Ti3Nb2Ge3 (P63/mcm), Ta substituting for Ti, 1 in 12 | HSE06 (remark: doubtful: it includes the strain energy of another functional's geometry) | ΔE_sub: 0.66 eV
Cs2PbTe2 (#15), I substituting for Te (I_Te), 1 out of 12 | r2SCAN+rVV10 | ΔE_sub: -0.48 eV
BaSrSn2Se4 (#10), Ge substituting for Sn (Ge_Sn) (site 1 of 2), 1 out of 8 | WC (remark: doubtful: it includes the strain energy of another functional's geometry) | ΔE_sub: 0.86 eV
IrSn2 (#225), vanadium substituting for Sn, 1 out of 16 | rev-vdW-DF2 (remark: doubtful: it includes the strain energy of another functional's geometry) | ΔE_sub: 0.07 eV
MnSb2S4 (#2), Cl substituting for S (Cl_S) (site 2 of 4), 1 out of 16 | SevenNet-l3i5 (machine-learned potential) (remark: not the ground state; doubtful: it includes the strain energy of another functional's geometry) | ΔE_sub: -0.30 eV
T′-La2CuO4, Pd substituting for Cu (Pd_Cu), 1 out of 5 | PBEsol | ΔE_sub: 0.37 eV
ScTaCr4 (F-43m), Zr substituting for Sc, 1 in 4 | PET-MAD-S 1.6 (machine-learned potential) | ΔE_sub: -0.19 eV
Ca2Pt6Si3 (#157), Sn substituting for Si (Sn_Si), 1 out of 9 | WC (remark: doubtful: it includes the strain energy of another functional's geometry) | ΔE_sub: 1.33 eV
NiSi (#59), Mo substituting for Ni (Mo_Ni), 1 out of 16 | r²SCAN | ΔE_sub: 1.00 eV
2H-SnS2, N substituting for S (N_S), 1 out of 18 | rev-vdW-DF2 | ΔE_sub: 2.90 eV
Pb2Sn4Se5Te (#156), Sb substituting for Sn (Sb_Sn) (site 2 of 4), 1 out of 12 | HSE06 (remark: doubtful: it includes the strain energy of another functional's geometry) | ΔE_sub: 1.23 eV
Ba3ScSn2O9 (#164), Ti substituting for Sn (Ti_Sn), 1 out of 6 | r2SCAN+D3(BJ)-ATM (remark: doubtful: it includes the strain energy of another functional's geometry) | ΔE_sub: -4.75 eV